Simulation summary

- orthorhombic barium zinc oxysulfide (Cmcm): LAK formation energy per atom -2.08 eV per atom
- UB2 (P6/mmm): rVV10 formation energy per atom -0.58 eV per atom; vs experimental value: formation enthalpy = -164.43 kJ/mol (298 K)
- tetragonal WNa3O4Cl (P4/nmm): rVV10 formation energy per atom -2.25 eV per atom
- rock-salt NbC (Fm-3m): BEEF-vdW formation energy per atom -0.52 eV per atom; vs experimental value: formation enthalpy = -33.2 kcal/mol (298 K)
- orthorhombic HgBaS2 (Pmc21): optB86b-vdW formation energy per atom -1.27 eV per atom
- inverse spinel magnesium thioindate (Imma): DFT (LDA) formation energy per atom -0.88 eV per atom
- monoclinic sodium triborate (P21/c): rVV10 formation energy per atom -2.49 eV per atom; vs experimental value: formation enthalpy = -2299.1 kJ/mol (monoclinic, 298 K)
- cubic double perovskite TaYbBa2O6: HSEsol formation energy per atom -3.31 eV per atom